Ag4Au4Ge (I4/mmm, #139) was studied in MACE-MPA-0 (machine-learned potential) (remark: without LO-TO splitting), where its top zone-centre optical mode equals 131 1/cm.

ordered CdSnP1.5Sb0.5 (C2, #5) was studied in PBEsol (remark: without LO-TO splitting), where its top zone-centre optical mode equals 323 1/cm.

MgZn2S2Se (I-4m2, #119) was studied in SOGGA (remark: without LO-TO splitting), where its top zone-centre optical mode equals 366 1/cm.

Within BEEF-vdW, AuIn3As2Te2 (P-4m2, #115) (remark: without LO-TO splitting) is found to have a top zone-centre optical mode of 193 1/cm.

Pd7Cu (Fm-3m, #225) was studied in vdW-DF3-opt1 (remark: without LO-TO splitting), where its top zone-centre optical mode equals 250 1/cm.

NaInHfF6 (P312, #149) was studied in PBEsol (remark: without LO-TO splitting), where its top zone-centre optical mode equals 568 1/cm.

Within r2SCAN, orthorhombic ZrMo2O8 (+1% [010] uniaxial strain) (remark: without LO-TO splitting) is found to have a top zone-centre optical mode of 1014 1/cm.

α-O (C2/m, #12) (under 6 GPa pressure) was studied in rVV10 (remark: without LO-TO splitting), where its top zone-centre optical mode equals 1512 1/cm.

CaAlF6 (Fm-3m, #225) (-0.75% [111] uniaxial strain) was studied in HSE06 (remark: doubtful: the cells may be in different spin or electronic states, so their differences needn't come from the stated change; without LO-TO splitting), where its top zone-centre optical mode equals 687 1/cm.

Within r2SCAN, Nb3B4 (Immm, #71) (+3% [010]/[001] shear strain) (remark: without LO-TO splitting) is found to have a top zone-centre optical mode of 749 1/cm.

Within MACE-MPA-0 (machine-learned potential), ordered Al0.5In0.5GaS2Se (P1, #1) (+2.4% [010] uniaxial strain) (remark: without LO-TO splitting) is found to have a top zone-centre optical mode of 401 1/cm.

Within LDA, HgNi (Pm-3m, #221) (remark: without LO-TO splitting) is found to have a top zone-centre optical mode of 192 1/cm.

Nb2IrPt5 (I4/mmm, #139) was studied in PBEsol (remark: without LO-TO splitting), where its top zone-centre optical mode equals 174 1/cm.

Within SevenNet-l3i5 (machine-learned potential), CuGeAsSe (R3m) (remark: without LO-TO splitting) is found to have a top zone-centre optical mode of 236 1/cm.

InBiTa2O8 (P-1, #2) (+1.6% (001) biaxial strain, out-of-plane dimension fixed) was studied in r2SCAN (remark: without LO-TO splitting), where its top zone-centre optical mode equals 863 1/cm.

Within PET-MAD-S 1.6 (machine-learned potential), Mg2Cd2ZnSe5 (Imm2) (remark: without LO-TO splitting) is found to have a top zone-centre optical mode of 331 1/cm.